Computed values

NaLaZr2O6 (P4/mmm, tetragonal) was studied in SevenNet-0 (machine-learned potential), where its elastic constant C44 equals 52.08 GPa, its polycrystalline Poisson's ratio ν (Hill average) equals 0.312, its longitudinal acoustic velocity (polycrystalline average) equals 7.082 km/s, its transverse elastic wave velocity in the polycrystal equals 3.702 km/s and its elastic Debye temperature θ_D equals 506.8 K.
Within DFT (LDA), B2NP (P-6m2, hexagonal) (remark: doubtful) is found to have an elastic constant C44 of 10.08 GPa and a polycrystalline Poisson's ratio ν (Hill average) of 0.276.
Within PET-OMAD-S (machine-learned potential), MgZr2N3Cl (P4/mmm, tetragonal) is found to have an elastic constant C44 of 43.06 GPa and a polycrystalline Poisson's ratio ν (Hill average) of 0.258.
InGaNAs (P3m1, trigonal) was studied in PET-OMAD-S+D3(BJ) (machine-learned potential), where its elastic constant C44 equals 23.75 GPa.
CuCaP (P-62m, hexagonal) was studied in PET-OMAD-S+D3(BJ) (machine-learned potential), where its elastic constant C44 equals 80.75 GPa, its polycrystalline Poisson's ratio ν (Hill average) equals 0.220, its longitudinal acoustic velocity (polycrystalline average) equals 6.289 km/s, its transverse elastic wave velocity in the polycrystal equals 3.767 km/s and its elastic Debye temperature θ_D equals 493.3 K.
RuPdTiSi6 (P3m1, trigonal) was studied in MACE-MPA-0 (machine-learned potential), where its elastic constant C44 equals 48.56 GPa.
Ga4Te2SeS (P3m1, trigonal) was studied in PET-MAD-S 1.6+D3(BJ) (machine-learned potential), where its elastic constant C44 equals 10.59 GPa.
WMo2C3 (P-6m2, hexagonal) was studied in SevenNet-l3i5 (machine-learned potential), where its elastic constant C44 equals 152.6 GPa, its polycrystalline Poisson's ratio ν (Hill average) equals 0.312, its longitudinal acoustic velocity (polycrystalline average) equals 7.451 km/s, its transverse elastic wave velocity in the polycrystal equals 3.897 km/s and its elastic Debye temperature θ_D equals 592.2 K.
Within DFT (LDA), ScSbSeTe2 (R3m) is found to have an elastic constant C44 of 33.89 GPa, a polycrystalline Poisson's ratio ν (Hill average) of 0.238, a longitudinal acoustic velocity (polycrystalline average) of 3.740 km/s, a transverse elastic wave velocity in the polycrystal of 2.192 km/s and an elastic Debye temperature θ_D of 240.1 K.
Sn6GeSi9 (R3m) was studied in PET-MAD-S 1.6 (machine-learned potential), where its elastic constant C44 equals 26.29 GPa, its polycrystalline Poisson's ratio ν (Hill average) equals 0.278, its empirical-model Hv equals 4.869 GPa, its longitudinal acoustic velocity (polycrystalline average) equals 4.990 km/s, its transverse elastic wave velocity in the polycrystal equals 2.765 km/s and its elastic Debye temperature θ_D equals 311.4 K.
Within MACE-MPA-0 (machine-learned potential), Sc2Ga2AlN5 (R3m, rhombohedral) is found to have an elastic constant C44 of 90.91 GPa, a polycrystalline Poisson's ratio ν (Hill average) of 0.290, a longitudinal acoustic velocity (polycrystalline average) of 8.164 km/s, a transverse elastic wave velocity in the polycrystal of 4.443 km/s and an elastic Debye temperature θ_D of 680.9 K.
Within SevenNet-l3i5 (machine-learned potential), TmAg2B2C (I4/mmm, tetragonal) is found to have an elastic constant C44 of 6.32 GPa and a polycrystalline Poisson's ratio ν (Hill average) of 0.432.
Within rev-vdW-DF2, ordered HgSe0.5Te0.5 (R3m, rhombohedral) is found to have an elastic constant C44 of 8.97 GPa, a polycrystalline Poisson's ratio ν (Hill average) of 0.376, a longitudinal acoustic velocity (polycrystalline average) of 2.672 km/s, a transverse elastic wave velocity in the polycrystal of 1.191 km/s and an elastic Debye temperature θ_D of 123.8 K.
Within DFT-PBE, PbSi4Ge5 (I-4m2) is found to have an elastic constant C44 of 48.08 GPa, a polycrystalline Poisson's ratio ν (Hill average) of 0.230, a longitudinal acoustic velocity (polycrystalline average) of 4.938 km/s, a transverse elastic wave velocity in the polycrystal of 2.924 km/s and an elastic Debye temperature θ_D of 334.9 K.
B2 ScRu (Pm-3m) was studied in RPBE, where its elastic constant C44 equals 41.37 GPa, its polycrystalline Poisson's ratio ν (Hill average) equals 0.328, its longitudinal acoustic velocity (polycrystalline average) equals 5.295 km/s, its transverse elastic wave velocity in the polycrystal equals 2.677 km/s and its elastic Debye temperature θ_D equals 347.8 K.
YGaSn (P-62m, hexagonal) was studied in PET-OMAD-S (machine-learned potential), where its elastic constant C44 equals 32.06 GPa.